First-principles data

1. Sn2Ta2O7 (Fd-3m), holes: HSE06+SOC (remark: The holes are so heavy that they may hop rather than move in bands, which the calculation assumes) highest power factor over relaxation time (300 K) 15 ×10¹⁰ W/(m K² s), highest power factor over relaxation time (600 K) 12 ×10¹⁰ W/(m K² s), highest power factor over relaxation time (900 K) 9.7 ×10¹⁰ W/(m K² s)
2. MoO2Br2 (molybdenum dioxydibromide) (#9), p-type conduction: r²SCAN+SOC (remark: The undoped crystal's own electrons and holes change the coefficient by 10 μV/K or more up to 10¹⁸ per cm³ at 900 K, and the second set's often at heavier doping and lower temperature too. Those values hang on the gap, and on giving electrons and holes the same relaxation time. r2SCAN usually makes a gap too narrow. HSE06 gives these bands a gap of 1.98 eV) highest power factor over relaxation time (with a coefficient of at least 100 microvolt per K, 300 K) 12 ×10¹⁰ W/(m K² s)
3. LiMg2Ga (#225), p-type conduction: HSE06+SOC highest power factor over relaxation time (300 K) 0.15 ×10¹⁰ W/(m K² s), highest power factor over relaxation time (600 K) 0.61 ×10¹⁰ W/(m K² s), highest power factor over relaxation time (900 K) 1.6 ×10¹⁰ W/(m K² s)
4. Cu2HgSnTe2S2 (Fmm2), holes: r²SCAN+SOC (remark: The undoped crystal's own electrons and holes change the coefficient by 10 μV/K or more up to 10²⁰ per cm³ at 300 K, up to 10²⁰ at 600 K and up to 10²¹ at 900 K, and the second set's often at heavier doping and lower temperature too. Those values, of which some even have their sign reversed, hang on the overlap, and on giving electrons and holes the same relaxation time. r2SCAN can close a real gap. HSE06 gives these bands a gap of 0.23 eV) highest power factor over relaxation time (300 K) 10 ×10¹⁰ W/(m K² s), highest power factor over relaxation time (600 K) 30 ×10¹⁰ W/(m K² s), highest power factor over relaxation time (900 K) 45 ×10¹⁰ W/(m K² s)
5. GaAlO2 (#166), free carriers (electrons): HSE06+SOC highest power factor over relaxation time (300 K) 30 ×10¹⁰ W/(m K² s), highest power factor over relaxation time (600 K) 75 ×10¹⁰ W/(m K² s), highest power factor over relaxation time (900 K) 140 ×10¹⁰ W/(m K² s)
6. Al2GeO4 (#40), free carriers (electrons): HSE06+SOC highest power factor over relaxation time (300 K) 12 ×10¹⁰ W/(m K² s), highest power factor over relaxation time (600 K) 29 ×10¹⁰ W/(m K² s), highest power factor over relaxation time (900 K) 40 ×10¹⁰ W/(m K² s)
7. B-Ta2O5 (C2/c), holes: HSE06+SOC highest power factor over relaxation time (300 K) 9.0 ×10¹⁰ W/(m K² s), highest power factor over relaxation time (600 K) 18 ×10¹⁰ W/(m K² s), highest power factor over relaxation time (900 K) 26 ×10¹⁰ W/(m K² s)
8. hexagonal Cs2NaGaF6, free carriers (electrons): HSE06+SOC highest power factor over relaxation time (300 K) 2.9 ×10¹⁰ W/(m K² s), highest power factor over relaxation time (600 K) 8.0 ×10¹⁰ W/(m K² s), highest power factor over relaxation time (900 K) 14 ×10¹⁰ W/(m K² s)
9. Sr5Bi2OS (#123), free carriers (electrons): r²SCAN+SOC (remark: The undoped crystal's own electrons and holes change the coefficient by 10 μV/K or more up to 10¹⁸ per cm³ at 900 K, and the second set's often at heavier doping and lower temperature too. Those values hang on the gap, and on giving electrons and holes the same relaxation time. r2SCAN usually makes a gap too narrow. HSE06 gives these bands a gap of 0.90 eV) highest power factor over relaxation time (with a coefficient of at least 100 microvolt per K, 300 K) 3.2 ×10¹⁰ W/(m K² s), highest power factor over relaxation time (with a coefficient of at least 100 microvolt per K, 600 K) 12 ×10¹⁰ W/(m K² s), highest power factor over relaxation time (with a coefficient of at least 100 microvolt per K, 900 K) 35 ×10¹⁰ W/(m K² s)
10. 2H-calcium digermanide, free carriers (electrons): r²SCAN+SOC (remark: The undoped crystal's own electrons and holes change the coefficient by 10 μV/K or more up to 10²¹ per cm³ at 300 K, up to 10²¹ at 600 K and up to 10²¹ at 900 K, and the second set's often at heavier doping and lower temperature too. Those values hang on the overlap, and on giving electrons and holes the same relaxation time. r2SCAN can close a real gap. HSE06 gives these bands no gap) highest power factor over relaxation time (300 K) 15 ×10¹⁰ W/(m K² s), highest power factor over relaxation time (600 K) 51 ×10¹⁰ W/(m K² s), highest power factor over relaxation time (900 K) 88 ×10¹⁰ W/(m K² s)
11. MgZn2Te3 (Cc), electrons: r²SCAN+SOC highest power factor over relaxation time (300 K) 8.4 ×10¹⁰ W/(m K² s), highest power factor over relaxation time (600 K) 29 ×10¹⁰ W/(m K² s), highest power factor over relaxation time (900 K) 57 ×10¹⁰ W/(m K² s)
12. MgCdTe2 (Pmn21), holes: HSE06+SOC highest power factor over relaxation time (300 K) 5.9 ×10¹⁰ W/(m K² s), highest power factor over relaxation time (600 K) 17 ×10¹⁰ W/(m K² s), highest power factor over relaxation time (900 K) 28 ×10¹⁰ W/(m K² s)
13. Ca2Zn2P3 (#12), free carriers (electrons): r²SCAN+SOC (remark: The undoped crystal's own electrons and holes change the coefficient by 10 μV/K or more up to 10¹⁸ per cm³ at 600 K and up to 10¹⁹ at 900 K, and the second set's often at heavier doping and lower temperature too. Those values hang on the gap, and on giving electrons and holes the same relaxation time. r2SCAN usually makes a gap too narrow. HSE06 gives these bands a gap of 0.98 eV) highest power factor over relaxation time (300 K) 9.6 ×10¹⁰ W/(m K² s), highest power factor over relaxation time (600 K) 19 ×10¹⁰ W/(m K² s), highest power factor over relaxation time (900 K) 25 ×10¹⁰ W/(m K² s)
14. CdBeTe2 (#31), p-type conduction: HSE06+SOC highest power factor over relaxation time (with a coefficient of at least 100 microvolt per K, 300 K) 4.4 ×10¹⁰ W/(m K² s)
15. cuprite dicopper oxide, p-type conduction: HSE06+SOC highest power factor over relaxation time (300 K) 12 ×10¹⁰ W/(m K² s), highest power factor over relaxation time (600 K) 37 ×10¹⁰ W/(m K² s), highest power factor over relaxation time (900 K) 59 ×10¹⁰ W/(m K² s)
16. Cu2CdGeSeS3 (Cm), electrons: HSE06+SOC highest power factor over relaxation time (with a coefficient of at least 100 microvolt per K, 600 K) 4.3 ×10¹⁰ W/(m K² s), highest power factor over relaxation time (with a coefficient of at least 100 microvolt per K, 900 K) 9.8 ×10¹⁰ W/(m K² s)
17. Ag5BiF8 (I-4m2), electrons: HSE06+SOC highest power factor over relaxation time (300 K) 7.9 ×10¹⁰ W/(m K² s), highest power factor over relaxation time (600 K) 18 ×10¹⁰ W/(m K² s), highest power factor over relaxation time (900 K) 30 ×10¹⁰ W/(m K² s)
18. NaScS2 (R-3m), holes: HSE06+SOC highest power factor over relaxation time (300 K) 11 ×10¹⁰ W/(m K² s), highest power factor over relaxation time (600 K) 28 ×10¹⁰ W/(m K² s), highest power factor over relaxation time (900 K) 47 ×10¹⁰ W/(m K² s)
19. AgAuTe (#12), free carriers (electrons): HSE06+SOC highest power factor over relaxation time (300 K) 0.89 ×10¹⁰ W/(m K² s), highest power factor over relaxation time (600 K) 2.7 ×10¹⁰ W/(m K² s), highest power factor over relaxation time (900 K) 4.5 ×10¹⁰ W/(m K² s)
20. SrSnF4 (#129), p-type conduction: r²SCAN+SOC highest power factor over relaxation time (300 K) 22 ×10¹⁰ W/(m K² s), highest power factor over relaxation time (600 K) 33 ×10¹⁰ W/(m K² s), highest power factor over relaxation time (900 K) 39 ×10¹⁰ W/(m K² s)
21. K2ZnTe2 (#72), free carriers (electrons): HSE06+SOC highest power factor over relaxation time (300 K) 7.4 ×10¹⁰ W/(m K² s), highest power factor over relaxation time (600 K) 21 ×10¹⁰ W/(m K² s), highest power factor over relaxation time (900 K) 33 ×10¹⁰ W/(m K² s)
22. ilmenite cadmium metastannate (#148), free carriers (electrons): r²SCAN+SOC highest power factor over relaxation time (300 K) 1.9 ×10¹⁰ W/(m K² s), highest power factor over relaxation time (600 K) 5.2 ×10¹⁰ W/(m K² s), highest power factor over relaxation time (900 K) 9.3 ×10¹⁰ W/(m K² s)
23. epsilon-InSe (P-6m2), electrons: r²SCAN+SOC highest power factor over relaxation time (with a coefficient of at least 100 microvolt per K, 900 K) 6.7 ×10¹⁰ W/(m K² s)
24. CsSn2Br5 (#140), free carriers (electrons): r²SCAN+SOC highest power factor over relaxation time (300 K) 9.4 ×10¹⁰ W/(m K² s), highest power factor over relaxation time (600 K) 21 ×10¹⁰ W/(m K² s), highest power factor over relaxation time (900 K) 34 ×10¹⁰ W/(m K² s)